First-principles data

[HSE06@PBE] MgAlInS2Te2 (C2), on the lattice of CdAlInS2Te2: calculated bandgap = 2.14 eV
[r2SCAN] Rb₃TaSeTe₃ (#160): cell volume per atom = 42.2 A^3/atom